1. amorphous Ga-Zn oxide (Ga:Zn = 5:1), Ga atom (bonded to 4 O; 3.25 Å from the defect) at interstitial H (charge -1; as a hydroxyl; nearest metals Ga at 2.3 Å, Ga at 2.4 Å, Ga at 2.4 Å, Zn at 2.7 Å and Ga at 3.1 Å): HSE06 on r²SCAN geometries (remark: such values missed their lab check; a learned potential made the glass; metals trap two of the electrons; includes a lasting rearrangement of the glass) ⁷¹Ga QCC (C_Q) 22.3 MHz